Calculated properties

We ran PET-OMAD-S (machine-learned potential) on La3In2 [Immm] (-3.6% biaxial strain in the (010) plane) and found that its strain energy per atom is 17.39 meV atom⁻¹ and its mean biaxial stress (tension positive) is -2.539 GPa.